Computed values

Q: What does scalar-relativistic CCSD(T) give for an isolated system of one neutral boron atom and one neutral technetium atom (lowest-energy electronic solution found, vs. two non-interacting atoms) (remark: not checked against measurements)?
A: The E_int at R = 1.5 Å is -2.205 eV.

Task: estimate the scalar-relativistic ωB97M-V result for an isolated system of one neutral potassium atom and one neutral molybdenum atom (lowest-energy electronic solution found, vs. two non-interacting atoms) (remark: not checked against measurements).
Answer: E_int at R = 2 Å 2.887 eV, E_int at R = 2.2 Å 1.322 eV, E_int at R = 2.4 Å 0.377 eV, E_int at R = 2.6 Å -0.223 eV, E_int at R = 2.8 Å -0.589 eV and E_int at R = 3 Å -0.786 eV

Q: What does scalar-relativistic LDA give for an isolated system of one neutral sulfur atom and one neutral rubidium atom (lowest-energy electronic solution found, vs. two non-interacting atoms) (remark: not checked against measurements)?
A: The E_int at R = 1.1 Å is 78.23 eV, the E_int at R = 1.2 Å is 50.82 eV, the E_int at R = 1.3 Å is 33.02 eV, the E_int at R = 1.4 Å is 21.58 eV, the E_int at R = 1.5 Å is 14.26 eV and the E_int at R = 1.6 Å is 9.262 eV.

Task: estimate the scalar-relativistic r²SCAN result for an isolated system of one neutral arsenic atom and one neutral tin atom (lowest-energy electronic solution found, vs. two non-interacting atoms) (remark: not checked against measurements).
Answer: E_int at R = 0.3 Å 9942.0 eV, E_int at R = 0.35 Å 6710.2 eV, E_int at R = 0.4 Å 4747.4 eV, E_int at R = 0.45 Å 3350.7 eV, E_int at R = 0.5 Å 2399.1 eV and E_int at R = 0.6 Å 1335.7 eV

Q: What does scalar-relativistic ωB97M-V give for an isolated system of one neutral calcium atom and one neutral hafnium atom (lowest-energy electronic solution found, vs. two non-interacting atoms) (remark: not checked against measurements; lacks spin-orbit coupling, which matters here)?
A: The E_int at R = 2.8 Å is 0.287 eV.

Task: estimate the scalar-relativistic PBE0 result for an isolated pair of neutral F and K atoms (lowest electronic state found, relative to the separate atoms) (remark: not checked against measurements).
Answer: E_int at R = 0.125 Å 8770.8 eV, E_int at R = 0.15 Å 6457.1 eV, E_int at R = 0.2 Å 3787.7 eV, E_int at R = 0.25 Å 2376.4 eV, E_int at R = 0.3 Å 1579.7 eV and E_int at R = 0.35 Å 1107.2 eV

Task: estimate the scalar-relativistic Hartree-Fock result for an isolated system of one neutral scandium atom and one neutral indium atom (lowest-energy electronic solution found, vs. two non-interacting atoms) (remark: not checked against measurements).
Answer: E_int at R = 2.2 Å 2.216 eV, E_int at R = 2.4 Å 0.955 eV and E_int at R = 2.6 Å 0.316 eV

Task: estimate the scalar-relativistic CCSD(T) result for an isolated system of one neutral rhodium atom and one neutral bismuth atom (lowest-energy electronic solution found, vs. two non-interacting atoms) (remark: not checked against measurements; lacks spin-orbit coupling, which matters here).
Answer: E_int at R = 1.2 Å 135.7 eV, E_int at R = 1.3 Å 88.06 eV, E_int at R = 1.4 Å 56.73 eV, E_int at R = 1.5 Å 35.67 eV, E_int at R = 1.6 Å 21.56 eV and E_int at R = 1.8 Å 6.443 eV

Task: estimate the scalar-relativistic CCSD(T) result for an isolated system of one neutral helium atom and one neutral boron atom (lowest-energy electronic solution found, vs. two non-interacting atoms) (remark: not checked against measurements).
Answer: E_int at R = 0.05 Å 2223.4 eV, E_int at R = 0.07 Å 1445.7 eV, E_int at R = 0.1 Å 892.4 eV, E_int at R = 0.125 Å 650.6 eV, E_int at R = 0.15 Å 497.6 eV and E_int at R = 0.2 Å 318.3 eV

Task: estimate the scalar-relativistic r²SCAN result for an isolated system of one neutral oxygen atom and one neutral titanium atom (lowest-energy electronic solution found, vs. two non-interacting atoms) (remark: not checked against measurements; r2SCAN's free Ti atom has a configuration that isn't the lowest in CCSD(T)).
Answer: E_int at R = 1.3 Å -3.510 eV and E_int at R = 1.4 Å -5.865 eV

Q: What does scalar-relativistic CCSD(T) give for an isolated pair of neutral Ar and Sr atoms (lowest electronic state found, relative to the separate atoms) (remark: not checked against measurements; less sure, as one determinant describes the pair poorly)?
A: The E_int at R = 1.1 Å is 98.67 eV.

Task: estimate the scalar-relativistic PBE0 result for an isolated system of one neutral calcium atom and one neutral mercury atom (lowest-energy electronic solution found, vs. two non-interacting atoms) (remark: not checked against measurements).
Answer: E_int at R = 2.2 Å 2.920 eV, E_int at R = 2.4 Å 1.556 eV, E_int at R = 2.6 Å 0.760 eV, E_int at R = 2.8 Å 0.323 eV, E_int at R = 3 Å 0.091 eV and E_int at R = 3.25 Å -0.044 eV